Computed values

Crystal	Symmetry	Method	Result
SrAu2MgSn	I-4m2	DFT-PBEsol	elastic constant C<sub>33</sub> 98.68 GPa; elastic constant C<sub>44</sub> 24.39 GPa; intraband plasma frequency ω<sub>p</sub> (isotropic average) 5.037 eV; ħω_p,ab 5.033 eV; intraband plasma frequency ω<sub>p</sub> (E ∥ c) 5.045 eV; ρ<sub>0λ</sub> averaged over transport directions 13.20 10⁻¹⁶ Ω m²
chromium aluminum carbide (Cr<sub>8</sub>Al<sub>3</sub>C)	P422	DFT-PBEsol	elastic constant C<sub>33</sub> 310.1 GPa; elastic constant C<sub>44</sub> 114.0 GPa; polycrystalline Poisson's ratio ν (Hill average) 0.304; longitudinal sound velocity v<sub>l</sub> (polycrystalline) 7.232 km/s; transverse elastic wave velocity in the polycrystal 3.837 km/s; θ<sub>D</sub> from the mean sound velocity 564.2 K
Cd<sub>3</sub>GeI<sub>8</sub>	R-3m	DFT (LDA)	elastic constant C<sub>33</sub> 23.15 GPa; elastic constant C<sub>44</sub> 5.98 GPa; maximum zone-centre vibrational frequency of the computational cell 161.2 cm^-1; polycrystalline Poisson's ratio ν (Hill average) 0.286
Ti<sub>4</sub>SnS<sub>5</sub>Se<sub>5</sub>	P3m1	rVV10	elastic constant C<sub>33</sub> 39.44 GPa; elastic constant C<sub>44</sub> 9.90 GPa; polycrystalline Poisson's ratio ν (Hill average) 0.262
scandium gallium aluminum nitride (ScGaAl<sub>2</sub>N<sub>4</sub>)	P-42m	WC	elastic constant C<sub>33</sub> 248.2 GPa; elastic constant C<sub>44</sub> 108.3 GPa; polycrystalline Poisson's ratio ν (Hill average) 0.318; longitudinal sound velocity v<sub>l</sub> (polycrystalline) 8.466 km/s; transverse elastic wave velocity in the polycrystal 4.370 km/s; θ<sub>D</sub> from the mean sound velocity 641.2 K
barium gold magnesium silicide (BaAuMg<sub>2</sub>Si)	I4mm	DFT-PBEsol	elastic constant C<sub>33</sub> 86.56 GPa; elastic constant C<sub>44</sub> 33.48 GPa; intraband plasma frequency ω<sub>p</sub> (isotropic average) 4.234 eV; ħω_p,ab 3.791 eV; intraband plasma frequency ω<sub>p</sub> (E ∥ c) 5.003 eV; ρ<sub>0λ</sub> averaged over transport directions 18.17 10⁻¹⁶ Ω m²
barium magnesium lead silicide (BaMg<sub>4</sub>Pb<sub>2</sub>Si)	P4/mmm	DFT-PBEsol	elastic constant C<sub>33</sub> 57.79 GPa; elastic constant C<sub>44</sub> 25.92 GPa; polycrystalline Poisson's ratio ν (Hill average) 0.268; longitudinal sound velocity v<sub>l</sub> (polycrystalline) 3.700 km/s; transverse elastic wave velocity in the polycrystal 2.084 km/s; θ<sub>D</sub> from the mean sound velocity 231.0 K
W-Ni-Ga compound WNi<sub>3</sub>Ga<sub>2</sub>	P4/mmm	DFT-HSE06	elastic constant C<sub>33</sub> 222.5 GPa; elastic constant C<sub>44</sub> 124.3 GPa; polycrystalline Poisson's ratio ν (Hill average) 0.348; longitudinal sound velocity v<sub>l</sub> (polycrystalline) 5.140 km/s; transverse elastic wave velocity in the polycrystal 2.480 km/s; θ<sub>D</sub> from the mean sound velocity 360.0 K
Ba<sub>2</sub>Zn<sub>2</sub>OSe<sub>2</sub>F<sub>2</sub>	I4/mmm	DFT (LDA)	elastic constant C<sub>33</sub> 89.81 GPa; elastic constant C<sub>44</sub> 41.68 GPa; polycrystalline Poisson's ratio ν (Hill average) 0.305; longitudinal sound velocity v<sub>l</sub> (polycrystalline) 4.537 km/s; transverse elastic wave velocity in the polycrystal 2.403 km/s; θ<sub>D</sub> from the mean sound velocity 305.0 K
strontium lanthanum silver antimonide (SrLaAg<sub>2</sub>Sb<sub>2</sub>)	P-3m1	DFT-PBEsol	elastic constant C<sub>33</sub> 56.98 GPa; elastic constant C<sub>44</sub> 31.30 GPa; intraband plasma frequency ω<sub>p</sub> (isotropic average) 2.710 eV; ħω_p,ab 3.124 eV; ρ<sub>0λ</sub> averaged over transport directions 30.69 10⁻¹⁶ Ω m²; ab-plane ρ × λ 23.93 10⁻¹⁶ Ω m²
InGa2Al2Sb5	I-4m2	DFT-PBEsol	elastic constant C<sub>33</sub> 76.09 GPa; elastic constant C<sub>44</sub> 34.95 GPa; polycrystalline Poisson's ratio ν (Hill average) 0.269; theoretical Vickers hardness (H<sub>v</sub>, empirical model) 4.172 GPa; longitudinal sound velocity v<sub>l</sub> (polycrystalline) 4.152 km/s; transverse elastic wave velocity in the polycrystal 2.335 km/s
strontium zirconium nitride (SrZrN<sub>2</sub>)	R-3m	DFT-r2SCAN	elastic constant C<sub>33</sub> 348.6 GPa; elastic constant C<sub>44</sub> 106.0 GPa; polycrystalline Poisson's ratio ν (Hill average) 0.209; longitudinal sound velocity v<sub>l</sub> (polycrystalline) 7.359 km/s; transverse elastic wave velocity in the polycrystal 4.463 km/s; θ<sub>D</sub> from the mean sound velocity 600.5 K
BaPd2Ag4	I4/mmm	DFT-PBEsol	elastic constant C<sub>33</sub> 168.3 GPa; elastic constant C<sub>44</sub> 29.10 GPa; polycrystalline Poisson's ratio ν (Hill average) 0.360
magnesium gallium tin oxide (MgGa<sub>2</sub>SnO<sub>6</sub>)	P-3m1	rVV10	elastic constant C<sub>33</sub> 77.35 GPa; elastic constant C<sub>44</sub> 39.93 GPa; polycrystalline Poisson's ratio ν (Hill average) 0.256
Co<sub>3</sub>PdGeSi<sub>3</sub>	R3	DFT-PBEsol	elastic constant C<sub>33</sub> 334.1 GPa; elastic constant C<sub>44</sub> 81.09 GPa; polycrystalline Poisson's ratio ν (Hill average) 0.320; longitudinal sound velocity v<sub>l</sub> (polycrystalline) 6.362 km/s; transverse elastic wave velocity in the polycrystal 3.276 km/s; θ<sub>D</sub> from the mean sound velocity 481.0 K
La<sub>3</sub>Te<sub>2</sub>S	P-3m1	HISS	elastic constant C<sub>33</sub> 87.05 GPa; elastic constant C<sub>44</sub> 53.35 GPa; polycrystalline Poisson's ratio ν (Hill average) 0.311; longitudinal sound velocity v<sub>l</sub> (polycrystalline) 4.116 km/s; transverse elastic wave velocity in the polycrystal 2.157 km/s; θ<sub>D</sub> from the mean sound velocity 229.4 K
InB<sub>2</sub>P<sub>2</sub>Sb	P3m1	DFT-PBEsol	elastic constant C<sub>33</sub> 230.1 GPa; elastic constant C<sub>44</sub> 47.19 GPa; polycrystalline Poisson's ratio ν (Hill average) 0.281; theoretical Vickers hardness (H<sub>v</sub>, empirical model) 6.994 GPa; longitudinal sound velocity v<sub>l</sub> (polycrystalline) 5.551 km/s; transverse elastic wave velocity in the polycrystal 3.062 km/s
calcium bismuth oxide (CaBi<sub>2</sub>O<sub>6</sub>)	P-31m	DFT-PBEsol	elastic constant C<sub>33</sub> 85.73 GPa; elastic constant C<sub>44</sub> 39.31 GPa; polycrystalline Poisson's ratio ν (Hill average) 0.298; longitudinal sound velocity v<sub>l</sub> (polycrystalline) 4.504 km/s; transverse elastic wave velocity in the polycrystal 2.414 km/s; θ<sub>D</sub> from the mean sound velocity 327.3 K
Ta-Hf-Ru compound Ta<sub>2</sub>Hf<sub>2</sub>Ru	I4/mmm	DFT-r2SCAN	elastic constant C<sub>33</sub> 137.0 GPa; elastic constant C<sub>44</sub> 95.92 GPa; polycrystalline Poisson's ratio ν (Hill average) 0.329; longitudinal sound velocity v<sub>l</sub> (polycrystalline) 3.950 km/s; transverse elastic wave velocity in the polycrystal 1.996 km/s; θ<sub>D</sub> from the mean sound velocity 250.8 K
strontium tantalum oxide (SrTaO<sub>3</sub>)	P4/mbm	N12	elastic constant C<sub>33</sub> 412.3 GPa; elastic constant C<sub>44</sub> 61.88 GPa; polycrystalline Poisson's ratio ν (Hill average) 0.298; longitudinal sound velocity v<sub>l</sub> (polycrystalline) 6.072 km/s; transverse elastic wave velocity in the polycrystal 3.256 km/s; θ<sub>D</sub> from the mean sound velocity 462.7 K
CsKSbF6	P3m1	DFT-PBEsol	elastic constant C<sub>33</sub> 22.07 GPa; elastic constant C<sub>44</sub> 8.98 GPa; polycrystalline Poisson's ratio ν (Hill average) 0.344; longitudinal sound velocity v<sub>l</sub> (polycrystalline) 2.696 km/s; transverse elastic wave velocity in the polycrystal 1.313 km/s; θ<sub>D</sub> from the mean sound velocity 167.7 K
lanthanum ruthenium gallium boride (LaRu<sub>2</sub>Ga<sub>2</sub>B)	P4/mmm	DFT-PBEsol	elastic constant C<sub>33</sub> 252.8 GPa; elastic constant C<sub>44</sub> 80.37 GPa; intraband plasma frequency ω<sub>p</sub> (isotropic average) 2.776 eV; ħω_p,ab 2.683 eV; intraband plasma frequency ω<sub>p</sub> (E ∥ c) 2.953 eV; ρ<sub>0λ</sub> averaged over transport directions 28.80 10⁻¹⁶ Ω m²
lead magnesium selenide (Pb<sub>2</sub>MgSe<sub>3</sub>)	P-3m1	DFT-PBEsol	elastic constant C<sub>33</sub> 88.34 GPa; elastic constant C<sub>44</sub> 40.69 GPa; polycrystalline Poisson's ratio ν (Hill average) 0.285; longitudinal sound velocity v<sub>l</sub> (polycrystalline) 3.626 km/s; transverse elastic wave velocity in the polycrystal 1.989 km/s; θ<sub>D</sub> from the mean sound velocity 223.6 K
niobium titanium germanide (NbTiGe)	I4/mmm	DFT-PBEsol	elastic constant C<sub>33</sub> 322.2 GPa; elastic constant C<sub>44</sub> 77.46 GPa; intraband plasma frequency ω<sub>p</sub> (isotropic average) 3.882 eV; ħω_p,ab 4.382 eV; intraband plasma frequency ω<sub>p</sub> (E ∥ c) 2.610 eV; ρ<sub>0λ</sub> averaged over transport directions 13.77 10⁻¹⁶ Ω m²
SrMgAuGa	R3m	DFT-PBEsol	elastic constant C<sub>33</sub> 33.00 GPa; elastic constant C<sub>44</sub> 15.07 GPa; intraband plasma frequency ω<sub>p</sub> (isotropic average) 4.487 eV; ħω_p,ab 5.085 eV; intraband plasma frequency ω<sub>p</sub> (E ∥ c) 2.947 eV; ρ<sub>0λ</sub> averaged over transport directions 16.57 10⁻¹⁶ Ω m²
Hf<sub>3</sub>TeSe<sub>5</sub>	P31m	rev-vdW-DF2	elastic constant C<sub>33</sub> 35.71 GPa; elastic constant C<sub>44</sub> 10.82 GPa; polycrystalline Poisson's ratio ν (Hill average) 0.218
Mg-Sc-Pt compound MgSc<sub>3</sub>Pt<sub>2</sub>	P4/mmm	DFT-HSE06	elastic constant C<sub>33</sub> 99.96 GPa; elastic constant C<sub>44</sub> 57.70 GPa; polycrystalline Poisson's ratio ν (Hill average) 0.263; longitudinal sound velocity v<sub>l</sub> (polycrystalline) 4.476 km/s; transverse elastic wave velocity in the polycrystal 2.538 km/s; θ<sub>D</sub> from the mean sound velocity 313.4 K
SnB<sub>2</sub>O<sub>3</sub>Br<sub>2</sub>	P31m	rVV10	elastic constant C<sub>33</sub> 29.46 GPa; elastic constant C<sub>44</sub> 9.81 GPa; polycrystalline Poisson's ratio ν (Hill average) 0.287; longitudinal sound velocity v<sub>l</sub> (polycrystalline) 4.312 km/s; transverse elastic wave velocity in the polycrystal 2.358 km/s; θ<sub>D</sub> from the mean sound velocity 305.0 K
Ga4NP2Sb	P3m1	HISS	elastic constant C<sub>33</sub> 208.9 GPa; elastic constant C<sub>44</sub> 44.78 GPa; polycrystalline Poisson's ratio ν (Hill average) 0.297; theoretical Vickers hardness (H<sub>v</sub>, empirical model) 6.508 GPa; longitudinal sound velocity v<sub>l</sub> (polycrystalline) 5.424 km/s; transverse elastic wave velocity in the polycrystal 2.915 km/s
MgAg<sub>2</sub>GeS<sub>4</sub>	P-42m	DFT-PBEsol	elastic constant C<sub>33</sub> 80.61 GPa; elastic constant C<sub>44</sub> 26.08 GPa; polycrystalline Poisson's ratio ν (Hill average) 0.373; longitudinal sound velocity v<sub>l</sub> (polycrystalline) 4.594 km/s; transverse elastic wave velocity in the polycrystal 2.069 km/s; θ<sub>D</sub> from the mean sound velocity 248.7 K
titanium platinum phosphide (TiPt<sub>5</sub>P)	P4/mmm	DFT-PBEsol	elastic constant C<sub>33</sub> 359.0 GPa; elastic constant C<sub>44</sub> 65.02 GPa; polycrystalline Poisson's ratio ν (Hill average) 0.364; longitudinal sound velocity v<sub>l</sub> (polycrystalline) 4.568 km/s; transverse elastic wave velocity in the polycrystal 2.115 km/s; θ<sub>D</sub> from the mean sound velocity 287.8 K
Ta-Pt compound Ta<sub>2</sub>Pt	I4/mcm	DFT-PBEsol	elastic constant C<sub>33</sub> 517.4 GPa; elastic constant C<sub>44</sub> 114.3 GPa; intraband plasma frequency ω<sub>p</sub> (isotropic average) 3.594 eV; ħω_p,ab 3.426 eV; intraband plasma frequency ω<sub>p</sub> (E ∥ c) 3.909 eV; ρ<sub>0λ</sub> averaged over transport directions 14.92 10⁻¹⁶ Ω m²